DFT results

CrMnGeF₆ (space group Cc)
functional: r2SCAN+U
C46: 6.3 GPa

NbSr₃N₃ (space group P6₃/m)
functional: DFT-r2SCAN
C11: 77.8 GPa
C12: 64.3 GPa
C13: 37.2 GPa
C33: 120 GPa
C44: 40.4 GPa

C₆H₇N₂NaO₆ (space group P1̄)
functional: r2SCAN+rVV10
C45: 0.0 GPa
C46: 1.1 GPa
C56: -2.3 GPa

K₃NpO₆H₂ (space group Pccn)
functional: DFT-r2SCAN
C44: 13.3 GPa
C55: 13.7 GPa
C66: 21.7 GPa

scandium orthovanadate (ScVO₄) (space group Cmcm)
functional: DFT-r2SCAN
C11: 228 GPa
C12: 72.1 GPa
C13: 74.3 GPa
C22: 114 GPa
C23: 42.2 GPa
C33: 157 GPa

Ba2Pd3In6 (space group P-62m)
functional: DFT-r2SCAN
C11: 87.5 GPa
C12: 48.5 GPa
C13: 37.4 GPa
C33: 80.8 GPa
C44: 15.5 GPa

BiSn₄Sb (space group Pmmm)
functional: r2SCAN+rVV10
C11: 147 GPa
C12: 11.1 GPa
C13: 8.8 GPa
C22: 95.7 GPa
C23: 65.7 GPa
C33: 89.0 GPa

CuYBaTeS₂ (space group Cmcm)
functional: r2SCAN+rVV10
remark: elastically unstable
C44: -20.5 GPa
C55: 27.8 GPa
C66: 38.1 GPa